{"compound": "amorphous InGaZnO4", "system": "reaction Zn-O + H2O → Zn-OH + H-O of one molecule with one Zn-O bond, at one 1.99 Å bond picked for a low product, with the attacked Zn bonded to 4 O, and the leaving O to 1 Ga, 1 Zn and 1 In at angles of 100° and 116° to the bond, before the molecule comes", "method": "r²SCAN+rVV10", "remark": "a learned potential made the glass", "Bader charge of the attacked Zn [e]": 1.28, "Bader charge of the leaving O [e]": -1.27}